First-principles data

| Crystal | Functional | Remark | Result |
|---|---|---|---|
| In0.625Al0.375As/In0.625Ga0.375As on InP(110) | HSE06 + SOC | - | electron barrier from the first layer into the second -0.416 eV; hole barrier from the first layer into the second -0.193 eV; calculated first layer's gap 1.16 eV; calculated second layer's gap 0.553 eV |
| SmRh(111)/SrCaGe(001) junction | r2SCAN+rVV10 | this method failed a lab check: work of separation | work of separation 1.96 J/m² |
| YBO3(100)/MoSe2(0001) junction | r2SCAN+rVV10 | - | work of separation 0.453 J/m²; shortest distance across 2.91 Å; interface dipole 0.0261 eV |
| Pb/BeTe(110) interface | DFT (r2SCAN) | - | interface energy 0.218 J/m² |
| AlInP2(112) [zincblende (110)] on top of NiFe2O4(100) [spinel (110)] | r2SCAN+rVV10 with HSE06 band edges | - | valence offset (film less substrate) 0.446 eV; conduction offset (film less substrate) 0.119 eV |
| Al(111)/YPt3(111) junction | r2SCAN+rVV10 | - | work of separation 3.40 J/m²; shortest distance across 2.38 Å; contact potential -0.330 eV |
| LaSeF(0001)/rhombohedral Al2O3(0001) junction | r2SCAN+rVV10 | - | work of separation 1.36 J/m²; shortest distance across 1.73 Å; interface dipole -0.712 eV |
| I4/mmm SrGa4(112) on P63/mmc MoTe2(0001) | r2SCAN+rVV10 | this method failed a lab check: work of separation | work of separation 0.502 J/m² |
| Fm-3m Al(110) on Fm-3m Na2S(110), fit 3 | r2SCAN+rVV10 | this method failed a lab check: work of separation | work of separation 0.623 J/m² |
| LaBi(100)/AlSb(110) junction | r2SCAN+rVV10 | this method failed a lab check: work of separation | work of separation 0.600 J/m² |
| PrOBr(001)/Ge(100) junction | r2SCAN+rVV10 | - | work of separation 0.323 J/m²; shortest distance across 3.62 Å; interface dipole 0.567 eV |
| Zn0.125Cd0.875Se/Zn0.3125Cd0.6875S0.5625Se0.4375 on Zn0.25Cd0.75Se(001) | HSE06 + SOC | - | electron barrier from the first layer into the second 0.183 eV; hole barrier from the first layer into the second 0.193 eV; calculated first layer's gap 1.44 eV; calculated second layer's gap 1.81 eV |